Calculated properties

nonpolar orthorhombic Pbcn polymorph of Hf0.5Zr0.5O2 at cation fractions of 3.12% Mg and 3.12% W, relaxed lattice parameters and positions (zero stress), one Hf15Zr15MgWO64 SQS, no configurational averaging by r2SCAN+rVV10 => effective coordination number of magnesium 5.9, average bond length of Mg 2.109 Å, effective coordination number of hafnium 5.7, average bond length of Hf 2.076 Å, effective coordination number of zirconium 5.7, average bond length of Zr 2.094 Å
monoclinic P21/c Hf0.25Zr0.75O2 with 6.25% cation-site Mg doping and 3.12% of O sites vacant for charge compensation, relaxed lattice parameters and positions (zero stress), one Zr23Hf7Mg2O62 SQS, no configurational averaging by r2SCAN+rVV10 => effective coordination number of magnesium 5.7, average bond length of Mg 2.110 Å, effective coordination number of zirconium 6.5, average bond length of Zr 2.133 Å, effective coordination number of hafnium 6.6, average bond length of Hf 2.122 Å